{"compound": "tetragonal Zr₄ZnSn", "space_group": "I422", "method": "r²SCAN", "ρ_ph(300 K) in the ab plane [uOhm cm]": 94.03, "e-ph resistivity at 300 K (I ∥ c) [uOhm cm]": 35.90, "electron-phonon coupling strength λ": 0.500, "electron mean free path at 300 K [nm]": 3.030}
{"compound": "orthorhombic TiTaAl₄", "space_group": "Amm2", "method": "GGA-PBEsol", "average volume per atom [Å^3/atom]": 16}
{"compound": "tetragonal MoGeSi", "space_group": "I4mm", "method": "DFT-LDA", "DOS near E_F (about ±0.2 eV) [states/eV per atom]": 0.124}
{"compound": "ThCr2Si2-type LaPd₂As₂", "system": "on the lattice of CaPd2As2", "method": "r²SCAN", "average distance from each atom to its closest neighbor [Å]": 2.655, "average La-site bond length (16 nearest neighbors) [Å]": 3.314}
{"compound": "monoclinic Cs₂NaTaTe₂Se₂", "space_group": "C2", "method": "GGA-PBEsol", "mean high-frequency relative permittivity": 4.934, "mean long-wavelength refractive index": 2.221}
{"compound": "YCuP2", "space_group": "I-4m2", "method": "DFT-LDA", "DOS near E_F (about ±0.2 eV) [states/eV per atom]": 0.280, "mean carrier speed at the Fermi energy [10⁵ m/s]": 4.548}
{"compound": "orthorhombic osmium tetraphosphide", "space_group": "C222₁", "system": "on the lattice of FeP4", "method": "SevenNet-0 (machine-learned potential)", "remark": "without LO-TO splitting", "highest optical phonon frequency at Γ [1/cm]": 505}
{"compound": "SnGe6Si", "space_group": "I-4", "system": "+3% biaxial strain in the (001) plane", "method": "r²SCAN", "E_strained − E_unstrained [meV atom⁻¹]": 16.29, "⟨σ_∥⟩ (tension positive) [GPa]": 3.463}
{"compound": "tetragonal La₃SnC", "space_group": "I4mm", "method": "GGA-PBEsol", "resistivity ρ at 300 K [uOhm cm]": 119}
{"compound": "orthorhombic MgZr₃Zn₂NiAl₂", "space_group": "Amm2", "method": "r²SCAN", "DOS near E_F (about ±0.2 eV) [states/eV per atom]": 0.328}
{"compound": "tetragonal MgNaAgSnS₄", "space_group": "I4̄", "system": "+1.6% uniaxial strain along [001]", "method": "DD-RSH-CAM", "computed lowest direct bandgap [eV]": 3.348}
{"compound": "hexagonal Ti₃InN₂", "space_group": "P6₃/mmc", "method": "GGA-PBEsol", "formation energy per atom [eV/atom]": -1.4}
{"compound": "monoclinic H₂CdO₂", "space_group": "Cm", "system": "+2% biaxial strain in the (001) plane", "method": "r²SCAN", "total (electronic + ionic) dielectric constant": 7}
{"compound": "tetragonal LiIn₄F₅", "space_group": "I4/m", "method": "r²SCAN", "harmonic average of the effective mass of holes over crystal directions [m_0]": 1.154}
{"compound": "tetragonal ZrNi₂Si₂", "space_group": "I4/mmm", "system": "-1.5% biaxial strain in the (110) plane", "method": "GGA-PBEsol", "remark": "without LO-TO splitting", "highest optical phonon frequency at Γ [1/cm]": 519}
{"compound": "4H-germanium", "system": "-1.6% uniaxial strain along [11-20]", "method": "PET-OMat-S (machine-learned potential)", "remark": "without LO-TO splitting", "highest optical phonon frequency at Γ [1/cm]": 282, "experimental value": "unstrained Ge (diamond, Fd-3m): highest zone-centre phonon = 300.7 cm⁻¹ (single crystal, 298 K, Raman scattering)"}